Relaxed structures from a DFT study of an O vacancy holding one H in amorphous Sn-Zn oxide (Sn:Zn = 1:2)

They can include metastable forms and reference structures, such as a clean host or a free molecule. Learned potentials proposed many of the starting structures, and made any amorphous part.

A periodic cell (O88Sn22Zn44), relaxed in r2SCAN:
154
Lattice="12.4303 0 0 0 12.4303 0 0 0 12.4303" pbc="T T T"
O 8.886 3.931 0.105
O 4.887 6.246 0.139
Sn 0.13 8.64 0.105
Zn 11.686 0.68 0.423
Zn 0.319 5.574 0.431
O 3.01 11.264 0.413
O 6.449 11.723 0.419
O 10.118 11.859 0.363
Zn 8.254 0.322 0.455
O 12.074 3.651 0.5
Sn 8.844 5.97 0.491
O 1.168 0.76 0.593
O 2.159 8.587 0.648
O 6.47 2.535 0.804
Sn 6.599 9.612 0.781
O 2.14 5.584 1.241
Zn 4.67 11.957 1.175
Zn 4.642 2.705 1.314
O 7.29 5.235 1.641
O 12.23 10.137 1.631
O 0.147 7.252 1.667
Sn 10.182 10.322 1.683
Zn 1.764 10.644 1.838
O 8.692 1.443 1.946
Sn 7.972 3.292 1.917
O 6.793 7.791 1.911
O 9.601 6.952 2.012
O 8.201 9.974 2.039
Zn 2.179 1.272 2.112
Sn 5.499 6.15 2.115
O 4.147 1.062 2.303
O 11.511 1.263 2.342
Sn 2.133 7.379 2.323
O 5.37 10.338 2.309
Sn 11.924 3.166 2.485
O 4.506 4.306 2.508
O 4.126 7.589 2.488
O 9.995 4.068 2.59
O 1.486 2.974 2.772
Zn 2.576 4.518 2.935
Zn 11.301 7.6 2.962
Sn 8.351 8.003 3.198
O 1.378 12.124 3.237
O 2.091 9.235 3.293
O 10.036 11.652 3.33
O 10.168 9.033 3.431
Zn 4.111 9.449 3.435
Zn 6.895 10.703 3.49
Zn 8.761 0.752 3.688
O 7.404 3.394 3.841
Sn 11.874 12.265 3.784
Zn 5.111 0.791 4.043
O 2.258 6.217 4.02
Zn 5.504 3.848 4.225
Sn 10.118 5.123 4.303
O 5.539 5.919 4.279
O 11.855 3.709 4.412
O 8.511 6.406 4.442
O 11.591 6.397 4.361
O 6.989 12.366 4.374
O 7.57 9.229 4.545
O 4.199 11.582 4.645
Zn 2.405 12.359 4.866
Zn 3.916 6.817 5.031
Zn 1.149 9.482 4.958
O 11.991 10.68 5.094
O 5.151 2.28 5.232
O 11.841 1.062 5.342
O 4.383 8.831 5.256
Zn 10.108 9.81 5.271
Zn 0.695 6.065 5.517
O 8.787 1.356 5.594
O 2.238 1.685 5.572
Zn 7.021 5.897 5.607
Sn 0.584 2.737 5.829
Zn 7.94 3.127 5.781
Zn 6.258 8.755 5.793
O 9.567 4.315 5.956
O 1.568 4.448 6.144
O 0.911 7.992 6.166
O 2.103 10.804 6.169
Sn 7.626 12.221 6.331
Sn 4.13 10.686 6.466
O 9.187 11.043 6.474
Zn 3.888 2.01 6.62
O 10.079 8.371 6.63
Zn 10.405 1.506 6.687
O 6.249 10.671 6.73
O 6.716 4.325 6.762
Zn 0.284 11.479 6.807
O 6.691 7.32 6.932
O 3.62 6.469 7.033
O 11.691 2.913 7.347
O 11.785 6.016 7.325
Zn 2.504 8.091 7.411
O 4.062 0.102 7.491
Zn 2.904 4.75 7.473
Zn 8.604 7.585 7.626
Sn 11.771 8.017 7.642
Sn 10.521 4.534 7.805
O 0.653 0.543 7.892
O 4.051 9.258 7.894
O 9.009 3.09 8.032
O 11.991 10.078 8.021
O 7.254 0.67 8.095
Zn 10.153 10.939 8.145
O 3.442 3.097 8.164
Zn 5.139 6.964 8.165
O 10.146 0.534 8.386
O 8.958 5.785 8.368
Zn 2.402 0.224 8.528
Zn 6.617 9.892 8.517
Sn 7.377 4.598 8.632
O 1.111 7.952 8.821
Zn 5.432 0.422 8.893
O 7.798 8.608 9.09
Zn 11.868 1.138 9.266
Sn 8.717 1.623 9.396
Zn 0.937 9.823 9.439
O 6.019 5.848 9.463
O 10.641 7.905 9.494
O 5.586 11.017 9.669
O 11.246 4.573 9.756
O 2.463 11.022 9.804
Zn 4.026 9.742 9.865
O 9.685 10.56 9.923
O 5.1 1.83 10.123
O 7.565 3.278 10.091
Zn 2.083 6.723 10.079
O 2.281 1.27 10.218
Sn 3.41 2.91 10.193
O 3.685 7.813 10.197
O 2.691 4.861 10.293
Zn 11.426 6.419 10.317
O 10.382 2.037 10.617
Sn 9.126 8.747 10.632
O 12.249 0.173 10.902
Zn 6.978 11.39 10.925
O 7.824 0.719 10.965
Zn 6.088 6.985 11.081
Zn 11.021 11.116 11.098
O 0.407 10.148 11.281
Zn 6.46 2.319 11.372
O 0.568 6.939 11.398
Sn 1.767 12.123 11.443
Sn 10.607 3.773 11.495
O 8.095 7.077 11.477
O 5.458 8.835 11.808
O 7.951 9.907 11.752
O 10.684 5.773 12.078
O 3.659 3.177 12.171
Zn 3.366 5.076 12.192
Zn 3.755 8.056 12.174
O 10.486 8.945 12.401

A periodic cell (HO87Sn22Zn44, charge +1), relaxed in r2SCAN:
154
Lattice="12.4303 0 0 0 12.4303 0 0 0 12.4303" pbc="T T T"
O 5.186 6.145 0.077
O 10.597 9.184 0.098
Zn 8.027 0.405 0.441
Zn 11.048 1.087 0.444
Zn 0.509 5.866 0.354
O 6.376 11.75 0.356
O 9.848 11.942 0.353
Sn 9.089 5.861 0.545
O 2.502 6.397 0.65
O 6.375 2.612 0.719
O 2.006 9.132 0.732
O 2.527 12.167 0.687
H 1.543 3.636 0.816
Sn 6.38 9.654 0.792
O 0.678 4.064 1.014
Zn 4.619 12.06 1.132
Zn 4.569 2.801 1.34
O 7.405 5.296 1.713
O 0.237 7.443 1.657
O 8.753 1.534 1.841
Sn 7.911 3.326 1.803
O 6.78 7.834 1.796
Sn 10.069 10.5 1.763
Zn 1.674 10.711 1.933
O 9.668 7.081 1.953
O 8.1 10.043 1.988
O 12.073 10.778 2.003
Sn 5.534 6.191 2.139
O 11.888 1.3 2.183
O 4.278 1.123 2.339
Sn 2.236 7.596 2.281
Zn 2.337 1.199 2.374
O 4.227 7.738 2.427
O 5.294 10.513 2.361
O 10.187 4.185 2.471
O 4.436 4.395 2.536
Sn 12.092 3.216 2.566
Zn 11.33 7.739 2.926
Sn 8.327 8.07 3.1
O 1.632 2.815 3.247
O 10.118 9.127 3.426
O 2.119 9.321 3.397
O 9.935 11.846 3.358
O 1.507 12.169 3.378
Zn 6.9 10.774 3.48
Zn 2.706 4.405 3.636
Zn 4.107 9.651 3.57
Sn 11.904 12.164 3.634
Zn 8.665 0.905 3.655
O 7.425 3.253 3.77
O 2.322 6.324 3.919
Zn 5.099 0.799 4.117
Sn 10.177 5.235 4.228
Zn 5.614 3.897 4.278
O 5.575 5.975 4.257
O 8.527 6.459 4.34
O 11.652 6.509 4.309
O 11.898 3.84 4.425
O 6.946 12.427 4.398
O 7.455 9.211 4.459
O 4.15 11.618 4.783
Zn 3.967 6.903 5.047
Zn 1.147 9.47 5.046
O 4.794 2.409 5.107
O 11.977 10.675 5.099
Zn 2.348 12.344 5.091
O 11.907 1.078 5.166
O 4.355 8.867 5.325
Zn 10.143 9.718 5.331
Zn 0.757 6.088 5.448
O 8.837 1.312 5.585
Zn 7.077 5.989 5.571
Sn 0.648 2.738 5.692
Zn 8.126 3.136 5.734
O 1.839 4.403 5.781
Zn 6.261 8.76 5.82
O 9.647 4.4 5.88
O 2.084 1.461 6.173
O 0.939 7.942 6.187
Sn 7.663 12.176 6.319
O 2.079 10.738 6.353
O 6.744 4.304 6.548
O 9.083 10.837 6.515
Zn 10.533 1.395 6.59
O 10.137 8.208 6.599
Sn 4.136 10.689 6.599
Zn 3.927 2.012 6.72
O 6.239 10.661 6.721
Zn 0.162 11.387 6.827
O 3.651 6.482 7.023
O 6.66 7.311 6.957
O 11.771 2.871 7.243
Zn 3.011 4.736 7.346
O 11.926 5.902 7.362
Zn 2.555 8.118 7.404
O 4.038 0.114 7.598
Zn 8.602 7.539 7.574
Sn 11.806 7.908 7.685
Sn 10.567 4.463 7.792
O 8.98 3.078 7.874
O 7.108 0.709 7.989
O 4.127 9.242 8.014
O 11.884 9.946 8.024
O 10.003 0.412 8.2
O 3.44 3.146 8.221
Zn 10.083 10.839 8.196
O 0.436 0.075 8.313
O 8.983 5.738 8.288
Zn 2.296 0.34 8.421
Sn 7.392 4.542 8.431
Zn 5.049 7.087 8.364
Zn 6.584 9.819 8.486
O 1.184 8.007 8.815
Zn 5.383 0.396 9.022
O 7.843 8.582 9.033
Sn 8.581 1.569 9.206
Zn 0.963 9.918 9.32
Zn 11.652 1.031 9.376
O 6.063 5.733 9.356
O 10.644 7.838 9.572
O 5.669 10.994 9.667
O 7.359 3.158 9.837
O 11.116 4.471 9.803
O 2.54 11.011 9.89
Zn 2.125 6.761 10.046
O 9.611 10.572 10.032
Zn 4.137 9.738 10.121
O 2.039 1.343 10.178
O 3.855 7.68 10.162
O 4.871 1.729 10.316
O 10.222 1.934 10.303
Sn 3.264 2.917 10.25
O 2.705 4.884 10.339
Zn 11.308 6.278 10.397
Sn 9.088 8.694 10.607
O 7.725 0.717 10.87
Zn 7.103 11.314 10.896
Zn 6.469 6.37 11.088
O 0.328 10.318 11.174
Zn 10.917 11.21 11.239
Zn 6.426 2.301 11.285
O 0.519 7.13 11.265
Sn 1.624 12.116 11.32
O 12.171 0.384 11.372
O 8.325 6.902 11.451
Sn 10.744 3.444 11.585
O 7.668 9.615 11.682
O 4.763 9.431 12.1
Zn 3.554 5.069 12.151
Zn 3.819 7.785 12.175
O 3.283 3.163 12.337
O 10.958 5.56 12.251
O 8.836 3.93 12.409
Sn 0.169 8.753 12.415

A periodic cell (HO87Sn22Zn44, charge +1), relaxed in HSE06:
154
Lattice="12.4303 0 0 0 12.4303 0 0 0 12.4303" pbc="T T T"
O 5.176 6.071 0.025
Sn 0.16 8.709 0.012
Zn 3.806 8.313 0.067
O 10.658 9.239 0.176
Zn 11.064 1.1 0.436
O 9.896 11.928 0.409
Zn 8.129 0.469 0.457
Zn 0.357 5.773 0.498
Sn 9.038 5.891 0.481
O 6.563 11.777 0.467
O 6.454 2.568 0.718
H 1.35 3.528 0.657
O 0.42 3.812 0.747
O 2.402 12.137 0.672
O 2.001 9.024 0.787
Sn 6.469 9.718 0.853
Zn 4.624 11.862 1.025
Zn 4.619 2.7 1.236
O 2.248 5.805 1.219
O 7.436 5.325 1.691
O 0.209 7.463 1.695
Sn 7.93 3.351 1.805
O 6.771 7.859 1.802
Sn 10.141 10.495 1.814
O 8.809 1.59 1.89
O 9.663 7.122 1.853
Sn 5.559 6.184 2.029
O 4.139 7.687 1.995
O 8.19 9.991 1.981
Zn 1.653 10.7 1.956
O 12.113 10.781 2.095
O 4.309 0.997 2.219
O 11.877 1.254 2.217
Zn 2.359 1.166 2.269
O 4.605 4.343 2.417
Sn 2.175 7.536 2.358
O 10.292 4.154 2.496
O 5.401 10.465 2.476
Sn 12.149 3.154 2.557
O 1.734 2.913 2.886
Zn 2.688 4.6 2.855
Zn 11.295 7.678 2.963
Sn 8.366 8.036 3.068
O 10.148 9.101 3.436
O 2.143 9.294 3.42
O 9.971 11.822 3.411
O 1.537 12.204 3.408
Zn 7.035 10.751 3.505
Zn 8.71 0.891 3.664
Zn 4.058 9.838 3.661
Sn 11.94 12.177 3.686
O 7.452 3.353 3.756
Zn 5.112 0.74 4.024
O 2.39 6.3 3.968
O 5.556 6.036 4.135
Zn 5.559 3.843 4.164
Sn 10.265 5.154 4.24
O 8.638 6.41 4.269
O 11.717 6.44 4.306
O 12.021 3.763 4.424
O 6.977 12.407 4.401
O 7.587 9.178 4.463
O 4.133 11.605 4.806
O 4.929 2.319 5.094
Zn 3.976 6.857 5.063
Zn 1.157 9.471 5.085
O 11.998 10.679 5.13
Zn 2.35 12.395 5.13
O 11.938 1.073 5.233
O 4.351 8.85 5.319
Zn 10.131 9.746 5.322
Zn 7.115 5.913 5.378
Zn 0.788 6.078 5.512
O 8.82 1.315 5.591
Zn 8.117 3.145 5.707
Zn 6.26 8.824 5.719
Sn 0.607 2.774 5.871
O 9.707 4.353 5.883
O 2.135 1.573 6.113
O 1.624 4.461 6.186
O 0.951 7.945 6.242
Sn 7.651 12.186 6.318
O 2.095 10.749 6.37
O 6.745 4.336 6.511
O 9.059 10.852 6.519
Zn 10.505 1.363 6.594
O 10.182 8.259 6.621
Sn 4.126 10.699 6.636
Zn 3.974 2.069 6.689
O 6.766 7.298 6.726
O 6.217 10.666 6.703
Zn 0.173 11.381 6.866
O 3.661 6.465 7.04
O 11.685 2.842 7.344
O 11.841 5.946 7.465
Zn 8.628 7.518 7.477
Zn 2.582 8.096 7.458
O 4.022 0.118 7.594
Zn 2.916 4.76 7.572
Sn 11.814 7.93 7.726
Sn 10.534 4.47 7.843
O 8.929 3.09 7.861
O 7.085 0.713 7.97
Zn 5.301 6.928 7.952
O 4.17 9.232 8.039
O 11.889 9.963 8.085
O 0.445 0.193 8.24
O 9.956 0.385 8.203
Zn 10.046 10.821 8.218
O 3.55 3.131 8.275
O 8.947 5.734 8.268
Sn 7.389 4.513 8.387
Zn 2.303 0.383 8.469
Zn 6.473 9.805 8.486
O 1.198 8.005 8.865
O 7.779 8.556 8.916
Zn 5.369 0.419 9.014
Sn 8.55 1.566 9.18
Zn 11.624 1.065 9.336
O 6.061 5.756 9.252
Zn 0.962 9.9 9.379
O 10.633 7.84 9.624
O 5.647 11.018 9.684
O 7.306 3.152 9.794
O 11.08 4.474 9.835
O 2.478 11.101 9.87
O 9.569 10.505 10.057
O 2.031 1.405 10.224
O 10.185 1.988 10.214
Zn 2.178 6.869 10.187
Zn 4.078 9.86 10.16
Sn 3.316 2.937 10.283
O 2.773 4.949 10.281
O 4.868 1.684 10.376
Zn 11.343 6.272 10.418
Sn 8.969 8.64 10.502
O 3.681 7.984 10.628
O 7.756 0.713 10.857
Zn 6.361 6.362 11.017
Zn 7.048 11.338 10.959
O 0.366 10.282 11.236
O 12.103 0.342 11.298
Zn 6.457 2.278 11.281
Zn 10.888 11.106 11.294
Sn 1.558 12.164 11.308
O 8.258 6.876 11.375
O 0.552 7.054 11.389
Sn 10.669 3.412 11.579
O 7.521 9.509 11.598
Zn 3.447 5.201 12.172
O 10.897 5.55 12.247
O 3.341 3.231 12.295
O 4.713 10.013 12.329
O 8.8 3.952 12.408

A periodic cell (HO87Sn22Zn44, charge +1), relaxed in r2SCAN:
154
Lattice="12.4303 0 0 0 12.4303 0 0 0 12.4303" pbc="T T T"
O 5.155 6.104 0.039
O 10.648 9.252 0.101
O 6.385 11.713 0.322
O 9.835 11.913 0.345
Zn 0.449 5.887 0.448
Zn 7.938 0.447 0.473
Sn 9.077 5.846 0.51
O 2.514 6.483 0.598
Zn 10.865 1.064 0.726
O 6.534 2.429 0.73
O 2.003 9.232 0.674
O 2.693 12.066 0.654
Sn 6.388 9.635 0.772
Zn 4.627 12.038 1.108
Zn 4.707 2.749 1.265
O 7.377 5.255 1.627
O 0.241 7.575 1.633
O 0.864 4.484 1.662
O 8.891 1.522 1.811
Sn 8.01 3.323 1.815
O 6.776 7.811 1.774
Sn 10.097 10.476 1.797
O 9.647 7.101 1.891
Zn 1.692 10.804 1.923
O 8.119 10.016 1.981
O 12.085 10.876 2.022
Sn 5.512 6.184 2.08
Sn 2.232 7.683 2.232
O 4.311 1.143 2.338
O 5.317 10.501 2.349
O 11.8 1.392 2.365
O 4.381 4.38 2.385
O 4.225 7.742 2.429
O 10.054 4.186 2.515
Sn 12.065 3.318 2.633
Zn 2.45 1.337 2.685
Zn 11.316 7.662 2.9
Zn 2.448 4.549 2.991
Sn 8.321 8.046 3.08
O 10.131 9.086 3.422
O 2.124 9.386 3.369
O 9.94 11.826 3.382
O 1.526 12.23 3.414
Zn 6.921 10.728 3.471
Zn 8.668 0.871 3.625
O 1.575 2.809 3.581
Zn 4.112 9.666 3.56
O 7.343 3.216 3.715
Sn 11.916 12.179 3.678
O 2.27 6.344 3.844
Zn 5.147 0.742 4.099
Zn 5.461 3.849 4.138
O 5.51 5.898 4.193
Sn 10.114 5.202 4.291
O 8.468 6.42 4.309
O 11.628 6.428 4.279
O 6.972 12.388 4.368
O 11.698 3.708 4.537
O 7.454 9.168 4.454
O 4.127 11.611 4.765
Zn 3.895 6.854 4.993
Zn 1.162 9.467 5.039
O 4.865 2.341 5.095
O 11.98 10.644 5.085
Zn 2.341 12.362 5.158
O 11.987 0.964 5.326
O 4.316 8.845 5.304
Zn 10.147 9.698 5.319
Zn 0.747 6.101 5.429
O 8.781 1.344 5.538
Zn 6.986 5.908 5.524
Sn 0.686 2.746 5.683
Zn 8.002 3.13 5.664
Zn 6.214 8.713 5.776
O 9.532 4.411 5.944
O 1.634 4.472 6.029
O 0.919 7.942 6.183
O 2.103 1.462 6.312
Sn 7.658 12.165 6.312
O 2.067 10.74 6.37
Zn 10.451 1.474 6.483
O 9.096 10.851 6.473
O 6.698 4.256 6.576
O 10.11 8.186 6.583
Sn 4.131 10.679 6.579
Zn 4.012 2.031 6.714
O 6.235 10.65 6.673
Zn 0.126 11.441 6.796
O 6.618 7.249 6.895
O 3.622 6.49 6.998
O 11.761 2.807 7.334
Zn 2.933 4.764 7.412
O 11.861 5.929 7.418
Zn 2.552 8.117 7.433
Zn 8.553 7.476 7.487
O 4.068 0.096 7.58
Sn 11.786 7.931 7.68
Sn 10.54 4.472 7.817
O 9.007 3.051 7.915
O 7.163 0.688 8.001
O 4.179 9.246 7.999
O 11.827 9.969 7.986
O 10.016 0.436 8.122
O 3.556 3.175 8.197
Zn 10.064 10.875 8.171
Zn 2.293 0.457 8.313
O 8.949 5.728 8.326
Zn 5.04 7.008 8.335
Sn 7.393 4.482 8.437
Zn 6.476 9.742 8.426
O 0.464 12.398 8.421
O 1.155 8.083 8.824
Zn 11.693 1.324 8.943
Zn 5.431 0.322 8.99
O 7.738 8.489 8.96
Sn 8.657 1.546 9.245
O 6.022 5.641 9.335
Zn 0.91 10.06 9.259
O 10.633 7.856 9.588
O 5.729 10.953 9.683
O 11.108 4.476 9.817
O 7.445 3.147 9.896
O 2.578 10.924 9.914
Zn 2.089 6.763 10.034
O 9.471 10.545 9.969
O 2.084 1.343 10.147
O 3.853 7.633 10.086
Zn 4.168 9.702 10.118
O 4.936 1.674 10.243
Sn 3.361 2.915 10.193
O 10.4 1.849 10.299
O 2.622 4.849 10.305
Zn 11.329 6.292 10.402
Sn 8.984 8.608 10.496
Zn 7.229 11.263 10.844
O 7.805 0.684 10.878
Zn 6.431 6.277 11.06
O 0.232 10.547 11.161
Zn 6.439 2.252 11.262
O 0.51 7.155 11.282
Zn 10.743 11.058 11.279
Sn 1.779 12.094 11.322
O 8.292 6.83 11.391
Sn 10.808 3.442 11.584
H 0.359 1.611 11.705
O 7.708 9.56 11.691
O 0.137 0.706 11.966
Zn 3.866 7.716 12.095
O 4.8 9.357 12.063
O 3.566 3.146 12.199
Zn 3.412 5.031 12.172
O 10.967 5.573 12.255
O 8.906 3.891 12.395
Sn 0.198 8.835 12.358

A periodic cell (HO87Sn22Zn44, charge +1), relaxed in HSE06:
154
Lattice="12.4303 0 0 0 12.4303 0 0 0 12.4303" pbc="T T T"
O 5.156 6.115 0.044
O 10.691 9.269 0.17
O 6.41 11.708 0.341
O 9.857 11.911 0.369
Zn 7.973 0.446 0.462
Zn 0.429 5.887 0.46
Sn 9.064 5.852 0.496
O 2.502 6.47 0.607
O 2.698 12.027 0.634
Zn 10.915 1.055 0.71
O 6.537 2.46 0.717
O 2.004 9.214 0.69
Sn 6.414 9.635 0.784
Zn 4.631 12.018 1.115
Zn 4.707 2.752 1.249
O 7.377 5.259 1.615
O 0.251 7.572 1.645
O 0.836 4.464 1.659
O 8.87 1.533 1.821
Sn 8.007 3.33 1.808
O 6.775 7.818 1.794
Sn 10.117 10.483 1.825
O 9.63 7.096 1.876
Zn 1.685 10.805 1.933
O 8.142 10.008 1.978
Sn 5.516 6.184 2.075
O 12.091 10.902 2.055
Sn 2.232 7.675 2.232
O 4.305 1.143 2.326
O 11.798 1.405 2.372
O 4.383 4.389 2.371
O 4.219 7.728 2.407
O 5.338 10.491 2.356
O 10.061 4.175 2.535
Zn 2.454 1.354 2.715
Sn 12.055 3.318 2.652
Zn 11.299 7.638 2.884
Zn 2.438 4.557 2.961
Sn 8.331 8.044 3.075
O 10.135 9.08 3.418
O 2.129 9.373 3.366
O 9.954 11.83 3.394
O 1.526 12.245 3.426
Zn 4.117 9.647 3.549
Zn 6.944 10.723 3.47
Zn 8.672 0.869 3.627
O 1.568 2.826 3.59
O 7.346 3.242 3.703
Sn 11.923 12.197 3.691
O 2.27 6.346 3.834
Zn 5.148 0.735 4.097
Zn 5.456 3.84 4.112
O 5.508 5.898 4.176
Sn 10.111 5.195 4.293
O 8.482 6.419 4.295
O 11.609 6.423 4.277
O 7.476 9.16 4.446
O 6.977 12.379 4.379
O 11.706 3.721 4.542
O 4.125 11.61 4.772
Zn 3.896 6.849 4.99
Zn 1.163 9.468 5.039
O 4.854 2.34 5.081
O 11.991 10.666 5.094
Zn 2.34 12.352 5.172
O 11.973 0.998 5.308
O 4.324 8.843 5.298
Zn 10.152 9.707 5.32
Zn 0.735 6.104 5.423
O 8.769 1.341 5.542
Zn 6.988 5.897 5.499
Sn 0.677 2.752 5.684
Zn 8.006 3.133 5.654
Zn 6.222 8.728 5.761
O 9.541 4.411 5.943
O 1.605 4.473 6.05
O 0.908 7.944 6.188
O 2.085 1.469 6.301
Sn 7.662 12.167 6.311
O 2.081 10.725 6.375
Zn 10.443 1.483 6.483
O 9.093 10.864 6.475
O 6.71 4.256 6.58
O 10.117 8.202 6.598
Sn 4.137 10.678 6.571
Zn 3.992 2.035 6.7
O 6.234 10.661 6.663
Zn 0.144 11.413 6.823
O 6.629 7.248 6.859
O 3.61 6.482 7.003
O 11.757 2.82 7.331
Zn 2.892 4.762 7.441
O 11.837 5.94 7.44
Zn 2.554 8.115 7.441
Zn 8.555 7.472 7.481
O 4.06 0.087 7.568
Sn 11.785 7.933 7.68
Sn 10.538 4.473 7.822
O 9.015 3.052 7.914
O 7.174 0.683 7.993
O 4.202 9.247 7.984
O 11.827 9.96 8.003
O 10.011 0.44 8.123
O 3.535 3.163 8.198
Zn 10.06 10.876 8.179
Zn 2.293 0.458 8.322
O 8.943 5.717 8.315
Zn 5.072 6.978 8.275
Sn 7.403 4.474 8.427
Zn 6.428 9.747 8.419
O 0.463 12.412 8.423
O 1.145 8.072 8.821
Zn 11.684 1.34 8.929
O 7.7 8.489 8.94
Zn 5.43 0.326 8.974
Sn 8.659 1.548 9.239
O 6.038 5.637 9.315
Zn 0.898 10.032 9.292
O 10.597 7.851 9.586
O 5.713 10.96 9.688
O 11.098 4.478 9.818
O 7.454 3.144 9.876
O 2.564 10.918 9.923
O 9.48 10.512 9.974
Zn 2.089 6.777 10.059
O 3.837 7.657 10.12
Zn 4.16 9.703 10.138
O 2.111 1.331 10.164
O 4.947 1.697 10.218
Sn 3.365 2.909 10.187
O 10.387 1.864 10.289
O 2.636 4.843 10.274
Zn 11.313 6.299 10.406
Sn 8.94 8.597 10.457
O 7.812 0.68 10.866
Zn 7.192 11.265 10.865
Zn 6.414 6.276 11.047
Zn 6.451 2.25 11.249
O 0.241 10.534 11.187
O 0.494 7.169 11.292
Zn 10.729 11.001 11.311
Sn 1.783 12.085 11.321
O 8.278 6.834 11.388
Sn 10.802 3.446 11.578
H 0.391 1.614 11.698
O 7.713 9.551 11.689
O 0.165 0.713 11.953
Zn 3.422 5.047 12.141
Zn 3.872 7.738 12.129
O 4.826 9.37 12.091
O 3.577 3.159 12.176
O 10.948 5.579 12.252
O 8.912 3.903 12.407
Sn 0.21 8.828 12.38

A periodic cell (HO87Sn22Zn44, charge +1), relaxed in r2SCAN:
154
Lattice="12.4303 0 0 0 12.4303 0 0 0 12.4303" pbc="T T T"
O 8.732 3.805 0.09
O 5.169 6.084 0.054
O 10.646 9.192 0.163
O 6.463 11.669 0.297
O 9.854 11.855 0.332
Zn 0.426 5.802 0.416
Zn 8.05 0.404 0.476
O 2.543 6.528 0.544
Zn 11.514 0.45 0.646
O 2.715 12.074 0.619
O 6.46 2.479 0.727
O 1.968 9.226 0.691
Sn 9.104 5.713 0.757
Sn 6.391 9.6 0.803
Zn 4.725 12.046 1.097
H 1.312 2.06 1.206
Zn 4.667 2.777 1.313
O 0.233 7.513 1.612
O 7.273 5.225 1.693
O 0.926 4.601 1.753
O 6.781 7.809 1.838
Sn 10.075 10.431 1.811
O 9.669 7.192 1.866
Zn 1.682 10.785 1.903
O 12.06 11.04 1.886
O 8.649 1.442 1.963
Sn 7.881 3.262 1.953
O 8.11 10.001 2.021
Zn 2.387 1.196 2.135
Sn 5.496 6.196 2.111
Sn 2.238 7.686 2.202
O 4.317 1.116 2.299
O 11.515 1.331 2.341
O 9.746 4.347 2.349
O 4.347 4.41 2.42
O 4.225 7.766 2.433
O 5.333 10.511 2.355
Sn 0.117 2.998 2.494
Zn 11.344 7.644 2.921
Sn 8.336 8.042 3.14
Zn 2.496 4.588 3.193
O 2.115 9.404 3.349
O 1.498 12.289 3.328
O 10.173 9.077 3.443
Zn 6.923 10.733 3.5
O 9.944 11.714 3.456
Zn 4.098 9.702 3.561
Zn 8.745 0.796 3.715
O 1.749 2.768 3.707
Sn 11.901 12.173 3.706
O 7.251 3.262 3.841
O 2.277 6.425 3.874
Zn 5.141 0.784 4.061
Sn 10.166 5.093 4.14
O 11.702 3.604 4.214
Zn 5.4 3.909 4.21
O 5.489 5.934 4.238
O 8.521 6.404 4.318
O 11.589 6.417 4.309
O 6.962 12.39 4.412
O 7.477 9.183 4.513
O 4.136 11.651 4.74
Zn 2.373 0.062 5.033
Zn 3.9 6.926 5.021
O 4.856 2.353 5.089
Zn 1.227 9.526 5.055
O 12.012 10.648 5.094
O 12.027 0.937 5.347
O 4.304 8.902 5.316
Zn 10.17 9.752 5.319
Zn 0.732 6.189 5.419
Zn 7.035 5.874 5.503
O 8.866 1.273 5.623
Sn 0.684 2.787 5.599
Zn 8.007 3.038 5.673
O 9.551 4.319 5.802
Zn 6.187 8.709 5.798
O 1.626 4.534 5.912
O 0.964 8.013 6.205
O 2.095 1.502 6.31
O 2.08 10.863 6.325
Sn 7.654 12.128 6.319
O 9.153 10.899 6.521
Zn 10.553 1.419 6.628
O 6.718 4.213 6.587
O 10.098 8.268 6.631
Sn 4.127 10.775 6.58
Zn 4.029 2.08 6.705
O 6.242 10.645 6.705
Zn 0.187 11.498 6.829
O 6.597 7.21 6.883
O 3.642 6.532 7.027
O 11.756 2.928 7.133
Zn 2.876 4.824 7.321
O 11.887 5.992 7.305
Zn 8.52 7.525 7.449
Zn 2.602 8.167 7.489
O 4.138 0.177 7.586
Sn 10.557 4.519 7.577
Sn 11.811 7.972 7.658
O 9.012 2.991 7.9
O 7.24 0.66 8.027
O 4.168 9.356 8.01
O 11.863 9.995 7.994
O 3.449 3.24 8.122
Zn 2.297 0.65 8.201
O 8.955 5.724 8.166
Zn 10.07 10.795 8.219
O 10.218 0.392 8.333
Sn 7.446 4.456 8.412
Zn 5.084 6.91 8.393
Zn 6.384 9.715 8.47
O 0.563 12.382 8.518
O 1.157 8.053 8.852
Zn 5.468 0.391 9.037
O 7.62 8.392 8.997
Sn 8.733 1.444 9.219
Zn 0.94 10.056 9.283
O 6.06 5.505 9.394
Zn 11.788 0.934 9.606
O 11.07 4.556 9.565
O 10.594 7.843 9.591
O 5.757 11.019 9.724
O 5.334 2.136 9.899
Zn 2.132 6.745 10.019
O 3.915 7.625 10.023
O 9.35 10.46 9.98
O 2.595 10.837 10.001
O 2.508 1.294 10.091
Sn 3.531 3.031 10.118
O 7.963 3.422 10.119
Zn 4.201 9.722 10.161
O 2.669 4.883 10.332
Zn 11.37 6.297 10.362
O 10.34 1.922 10.504
Sn 8.904 8.462 10.51
O 7.8 0.72 10.852
Zn 7.315 11.209 10.851
Sn 9.919 3.775 10.963
O 0.169 10.373 11.109
Zn 6.518 6.1 11.15
Sn 1.851 12.175 11.242
Zn 6.609 2.396 11.286
O 0.483 7.043 11.3
Zn 10.698 10.848 11.271
O 0.081 0.607 11.477
O 8.386 6.624 11.457
O 7.696 9.446 11.724
Zn 3.948 7.661 12.037
O 3.696 3.143 12.125
O 10.87 5.289 12.117
O 4.797 9.347 12.086
Zn 3.379 4.995 12.253
Sn 0.195 8.768 12.34
